compound, system, functional, average transverse effective charge Z*T of Hf [e], average transverse effective charge Z*T of Zr [e], average transverse effective charge Z*T of O [e], average transverse effective charge Z*T of C [e]
monoclinic (P21/c) Hf0.5Zr0.5O2 with C on 3.12% of the anion sites and compensating vacancies on 3.12% of the O sites, "stress-free, one quasi-random Hf16Zr16C2O60 cell", r2SCAN+rVV10, 5.17, 5.11, -2.62, -3.47